First-principles data

* AuMg7 (Fm-3m), magnesium-site cadmium (next to 12 Mg), sublattice concentration 1/56: MN12-SX (remark: doubtful) DOS near E_F (about ±0.4 eV) 0.374 states/eV per atom
* Pb2AlNbO6 (Fm-3m), Sn substituting for Pb, 1 in 8: AM05 (remark: doubtful: it includes the strain energy of another functional's geometry) substitution energy 0.29 eV
* Cs3K2AuBi2 (C2/m): DFT (r2SCAN) cell length a 10.96 angstrom, unit-cell parameter b 6.329 angstrom, cell parameter along the c axis 10.64 angstrom, mass density 5.229 g/cc, mean NN distance 3.388 angstrom, mean interatomic distance between gold and its 2 nearest neighbouring atoms 2.763 angstrom
* Cu2GeSe2Te (Imm2): MACE-MPA-0 (machine-learned potential) B_0 51 GPa
* AgBa2 (P-3m1), silver-site lithium, sublattice concentration 1/9: hybrid DFT (HSE06) DOS near E_F (about ±0.4 eV) 0.962 states/eV per atom
* CdO (0001) (P63/mmc), 11.8-Å-thick slab: PET-OMat-S (machine-learned potential) surface energy per unit area 0.45 J m-2 [observed: CdO (Fm-3m): mean surface energy 0.5 J/m² (rough surface enthalpy from heat of dissolution of powder, heat of solution calorimetry)]
* GeTe2 (P-3m1): rVV10 atomic volume 29.4 Å3/atom
* tetragonal SiS2 (I-42d), Se substituting for Si, 1 in 8: DFT-LDA substitution energy 3.79 eV